Pd₂Si [P6̄2m], Ta dissolved, chemical-potential range limited by precipitation of the pure elements or by vacancies forming spontaneously, without other compounds as competing phases by optB86b-vdW on r2SCAN geometries (remark: the same calculation in r2SCAN missed its lab check) → activation energy for Pd-vacancy-mediated diffusion at equilibrium under Pd-rich conditions, referenced to the most stable site 4.54 eV, activation energy for Pd-vacancy-mediated diffusion at equilibrium under Si-rich conditions, referenced to the most stable site 2.05 eV